## Eu2GeO7C (#2)
hybrid DFT (HSE06) results
computed band gap: 2.8 eV

## AgXeF9 (I4/m)
r2SCAN+rVV10 results
computed minimum vertical band gap in the presence of SOC: 1.99 eV

## SnNi6Mn (#187)
DFT (r2SCAN) results
local magnetic moment on Mn: 3.78 μ_B

## Zn4ZrLa (#191)
DFT (r2SCAN) results
average interband ε₂ between 800 and 2500 nm: 26

## Ti3VSb2P6O24 (#146)
r2SCAN+U results
elastic stiffness constant C11: 148 GPa
elastic stiffness constant C12: 51.4 GPa
elastic stiffness constant C13: 44.5 GPa
elastic stiffness constant C33: 90.1 GPa
elastic stiffness constant C44: 45.1 GPa
elastic stiffness constant C14: -2.1 GPa

## BaCuPuS3 (Cmcm)
DFT (r2SCAN) results
energy above the convex hull: 0.0 meV/atom
cohesive energy: 4.87 eV/atom
ρ: 6.24 g/cm3
ΔEf with SOC: -1.850 eV/atom

## ScMg14Zn (P4/mmm)
DFT (r2SCAN) results
V/N: 22 Å³ per atom

## 1T-titanium disulfide
r2SCAN+rVV10 results
average atomic basin volume of titanium from Bader analysis: 8.6 Å3
average atomic basin volume of sulfur from Bader analysis: 24.6 Å3

## bromine (#64)
r2SCAN+rVV10 results
electron DOS effective mass: 6.6 m_0
effective DOS Nc (T = 300 K): 4.3e+20 cm⁻³
energy separation to the next conduction band: 0.45 eV
valence-band hole effective mass: 1.6 m_0
hole density-of-states effective mass: 2.8 m_0
effective valence band density of states (300 K): 1.2e+20 cm⁻³

## barium zincate (#63)
r2SCAN shifted to the HSE06 gap results
refractive index at 589 nm for light polarized along a: 2.04
n (E ∥ b, λ = 589 nm): 2.01
nc(589 nm): 1.96

## Pd3Sc4Ge (#166)
DFT (r2SCAN) results
remark: metallic, and in good metals electrons carry most of the heat
B/G ratio: 3.49
P-wave velocity VP: 4.87 km s⁻¹
sound velocity vT (shear mode): 2.22 km s⁻¹
average sound velocity: 2.50 km s⁻¹
Debye temperature: 283 K
minimum lattice contribution to the thermal conductivity: 0.75 W m-1 K-1

## MnRh4Ir (Cmmm), 193Ir Mössbauer spectrum
DFT (r2SCAN) results
chemical isomer shift of Ir relative to iridium metal: 0.79 mm/s

## Y2NiIr (Amm2)
DFT (r2SCAN) results
formation energy per atom: -0.6 eV/atom

## Sc2La2Si2C (#139)
DFT (r2SCAN) results
V/N: 23 Å³ per atom

## Hf2BeSrN4 (#63)
hybrid DFT (HSE06) results
computed direct band gap: 1.87 eV
computed E_gap with SO coupling: 1.54 eV
computed minimum vertical band gap in the presence of SOC: 1.88 eV

## AlZr4C3 (#194)
DFT (r2SCAN) results
occupation n_4d per Zr atom: 2.8
occupation n_3p per Al atom: 2.2
occupied Al 3p band centre relative to EF: -1.85 eV
occupation n_2p per C atom: 3.3
occupied C 2p band centre relative to EF: -2.90 eV

## Cu2SrBaAs2 (#164)
hybrid DFT (HSE06) results
computed direct band gap: 0.75 eV
computed E_gap with SO coupling: 0.17 eV
computed minimum vertical band gap in the presence of SOC: 0.69 eV

## HfHg3Se2Cl6 (#164)
r2SCAN+rVV10 results
effective hole mass parallel to the ab plane: 1.8 m_0
mh* along c: 1.6 m_0

## Y5Lu11O24 (#1)
DFT (r2SCAN) results
bulk modulus B0: 159 GPa

## Cu4Au3Ga (Immm)
DFT (r2SCAN) results
principal EFG component Vzz at the Ga site: 2.19 ×10²¹ V/m²
quadrupole asymmetry parameter for gallium: 0.43
size of the Ga NMR quadrupolar coupling CQ: 9.07 MHz
highest NQR transition frequency for Ga: 4.68 MHz

## Zr2Cs3Cl9 (#194)
r2SCAN+rVV10 results
first-neighbor distance r(Zr–Cl): 2.48 Å
first-neighbor distance r(Cs–Cl): 3.56 Å

## Cu5La5O13 (#83)
DFT (r2SCAN) results
bulk modulus B0: 161 GPa

## VW3Mo2 (Cmmm)
DFT (r2SCAN) results
elastic stiffness constant C44: 116 GPa
elastic stiffness constant C55: 160 GPa
elastic stiffness constant C66: 116 GPa

## IrLiKBr6 (#163)
hybrid DFT (HSE06) results
largest sphere-integrated Ir moment magnitude: 0.60 μ_B